Simulation summary

When C substituting for Sb in half-Heusler ScNiSb (F-43m) (in the growth that favours it most) is calculated with r²SCAN with HSE06 band edges, the defect formation energy of the +1 charge state for E_F at the valence band edge is 4.37 eV, the defect formation energy of the 0 charge state for E_F at the valence band edge is 3.94 eV and the defect formation energy of the -1 charge state for E_F at the valence band edge is 3.96 eV. We ran DFT-HSE06 on a F interstitial defect adjacent to As on a lattice site in germanium-I and found that its binding energy of the complex for p-type limit, E_F = E_v (positive = bound) is 0.21 eV, its binding energy of the complex for E_F = E_v + E_g/2 (positive = bound) is 0.46 eV, its binding energy of the complex for n-type limit, E_F = E_c (positive = bound) is 0.46 eV and its binding energy of the complex for neutral pair from neutral constituents (positive = bound) is 1.20 eV.